According to HSE06+SOC, the Ga0.875In0.125As/In0.3125Al0.5Ga0.1875As0.625P0.375 heterojunction, pseudomorphic on Ga0.875In0.125As(001) has a conduction band discontinuity ΔE_c (positive if higher in In0.3125Al0.5Ga0.1875As0.625P0.375) of 0.520 eV, a valence band discontinuity ΔE_v (positive if higher in Ga0.875In0.125As) of 0.423 eV, a computed bandgap of Ga0.875In0.125As of 1.05 eV and a computed bandgap of In0.3125Al0.5Ga0.1875As0.625P0.375 of 1.99 eV.

At the HSE06+SOC level, the AlP/In0.5Al0.1875Ga0.3125P heterojunction, pseudomorphic on GaAs(001) shows a conduction band discontinuity ΔE_c (positive if higher in In0.5Al0.1875Ga0.3125P) of 0.566 eV, a valence band discontinuity ΔE_v (positive if higher in AlP) of -0.292 eV, a computed bandgap of AlP of 1.89 eV and a computed bandgap of In0.5Al0.1875Ga0.3125P of 2.16 eV.